Simulation summary

C16 CuAl₂ by OFR2 => electronic density of states near the Fermi level (within about 0.4 eV) 0.337 states/eV per atom
Ti5Pt (space group Cmmm) by DFT-PBEsol => electronic density of states near the Fermi level (within about 0.4 eV) 1.336 states/eV per atom